When the gas-phase ion-pair formation e⁻ + NiCl2(cod) → NiCl(cod)⁺ + Cl⁻ + e⁻ (cod: 1,5-cyclooctadiene) is calculated with B2GP-PLYP-D3(BJ)//ωB97X-D3(BJ) (remark: not checked against measurements; a ground state's spin is unsure), the 0 K thermochemical threshold energy is 6.52 eV. When a recoiling C atom in C [Fd-3m] (bonded to 4 C, 184-atom cell at 0 K, kicked along [-1 -0.48 0.9], 16° from pointing at a bonded neighbour, on a line that passes 0.4 Å from the C atom 1.5 Å ahead) is calculated with r2SCAN molecular dynamics (remark: not checked against measurements), the stored energy of the relaxed damage for a recoil energy of 61.6 eV is 16.48 eV.